When a C atom (bonded to H and 2 C, and to 2 W of the surface; one of 3 alike) of intact adsorbed HfCp(NMe2)3 on bare W(110) slab (adsorbate coverage of 0.88 per nm²) is calculated with RPBE ΔSCF on r2SCAN+rVV10 geometries (remark: its lab check passed, but had no case like this; partly dissociated, with a bond stretched by over 18%), the C 1s binding energy (referenced to the Fermi level, calibrated to one measured line) is 284.24 eV. When a C atom (bonded to 2 C and N, and to Cu of the surface) of intact adsorbed aniline on bare Cu(100) (coverage 0.99 per nm²) is calculated with RPBE ΔSCF on r2SCAN+rVV10 geometries (remark: its lab check passed, but had no case like this), the C 1s binding energy (referenced to the Fermi level, calibrated to one measured line) is 285.73 eV. We ran r2SCAN ΔSCF on r2SCAN+rVV10 geometries on a C atom (in C9H21O3Ti; bonded to H, O and 2 C; one of 3 alike) of the adsorbed product of the step Si-H* + Ti(OiPr)4 → Si-Ti(OiPr)3* + iPrOH on dimerized (100) surface of Si0.5Ge0.5 with (2×1) periodicity and one hydrogen atom adsorbed on each dimer atom (adsorbate coverage of 0.82 per nm²) (remark: its lab check passed, but had no case like this; one random arrangement of the alloy; the product may have lower forms) and found that its C 1s BE (vs. E_vac of the adsorbate-free surface, one-point calibration to experiment) is 291.35 eV. We ran r2SCAN ΔSCF on r2SCAN+rVV10 geometries on a C atom (bonded to 3 F and C; C-F 1.32 to 1.38 Å, C-C 1.56 Å) of intact adsorbed hexafluoroacetylacetone (enol) on OH-terminated m-HfO2(001) (7.6 bridging OH nm⁻²) (adsorbate coverage of 0.95 per nm²) (remark: its lab check passed, but had no case like this; at best metastable, as a reacted form is lower) and found that its C 1s BE (vs. E_vac of the adsorbate-free surface, one-point calibration to experiment) is 297.80 eV. We ran r2SCAN ΔSCF on r2SCAN+rVV10 geometries on a C atom (bonded to 3 H and N; one of 2 alike) of intact adsorbed SiMe3(NMe2) on pristine surface of amorphous Al2O3 (adsorbate coverage of 0.90 per nm²) (remark: its lab check passed, but had no case like this; one small patch, and a learned potential made the glass; at best metastable, as a reacted form is lower) and found that its C 1s BE (vs. E_vac of the adsorbate-free surface, one-point calibration to experiment) is 291.77 eV. We ran r2SCAN ΔSCF on r2SCAN+rVV10 geometries on a C atom (in C2H5S; bonded to 2 H, C and S) of reacted EtSH (split into C2H5S (on Y) and H (on O)) on fluorinated bixbyite Y2O3(111) slab with 3.1 bridge-site F atoms per nm² of surface (adsorbate coverage of 0.52 per nm²) (remark: its lab check passed, but had no case like this; other products may be lower) and found that its C 1s BE (vs. E_vac of the adsorbate-free surface, one-point calibration to experiment) is 289.99 eV. When a C atom (in a molecule with no bond to the surface; bonded to O and 3 C; C-O 1.43 Å, C-C 1.52 to 1.53 Å; one of 3 alike) of intact adsorbed Hf(OtBu)4 on (0001) face of beta-Si3N4 bearing 6.0 NH2 and 6.0 NH species per square nanometre (adsorbate coverage of 0.67 per nm²) is calculated with HSE06 ΔSCF on r2SCAN+rVV10 geometries (remark: its lab check passed, but had no case like this), the C 1s BE (vs. E_vac of the adsorbate-free surface, one-point calibration to experiment) is 291.17 eV. When a C atom (bonded to 3 H and N; one of 4 alike) of intact adsorbed SiMe2(NMe2)2 on clean InP(110) (adsorbate coverage of 0.68 per nm²) is calculated with PBEsol ΔSCF on r2SCAN+rVV10 geometries (remark: its lab check passed, but had no case like this), the C 1s BE (vs. E_vac of the adsorbate-free surface, one-point calibration to experiment) is 290.83 eV. When a C atom (in C8H20N2Si; bonded to 3 H and C; 4.0 Å above the adsorbate-free surface's top heavy atom; one of 2 alike) of reacted SiH2(NEt2)2 (split into C8H21N2Si (on Mo) and H (on Mo)) on bare Mo(110) slab (adsorbate coverage of 0.65 per nm²) is calculated with PBEsol ΔSCF on r2SCAN+rVV10 geometries (remark: its lab check passed, but had no case like this; other products may be lower), the C 1s binding energy (referenced to the Fermi level, calibrated to one measured line) is 284.60 eV. We ran r2SCAN ΔSCF on r2SCAN+rVV10 geometries on a C atom (bonded to H, O and 2 C) of intact adsorbed GaMe2(OiPr) on hydroxylated α-cristobalite SiO2(101) (single silanols, 4.9 OH/nm²) (adsorbate coverage of 0.61 per nm²) (remark: its lab check passed, but had no case like this) and found that its C 1s BE (vs. E_vac of the adsorbate-free surface, one-point calibration to experiment) is 291.84 eV. When a C atom (in C3H9Si; bonded to 3 H and Si; one of 3 alike) of the adsorbed product of the step N-H* + SiMe3(NMe2) → N-SiMe3* + HNMe2 on θ-TaN(0001), with a full layer of NH in the places of the next N (adsorbate coverage of 1.12 per nm²) is calculated with RPBE ΔSCF on r2SCAN+rVV10 geometries (remark: its lab check passed, but had no case like this; an idealized termination; the program warned about the relaxation's electronic state; the slab is probably too thin, so it may be 0.4 eV off; the product may have lower forms; the hole is probably overscreened in this small cell), the C 1s binding energy (referenced to the Fermi level, calibrated to one measured line) is 284.62 eV. We ran HSE06 ΔSCF on r2SCAN+rVV10 geometries on a C atom (bonded to 3 H and N; one of 2 alike) of intact adsorbed SiMe3(NMe2) on Si(111)-2×2 with adatoms plus rest atoms, clean (adsorbate coverage of 0.65 per nm²) (remark: its lab check passed, but had no case like this; the real surface's full reconstruction is left out) and found that its C 1s BE (vs. E_vac of the adsorbate-free surface, one-point calibration to experiment) is 291.59 eV.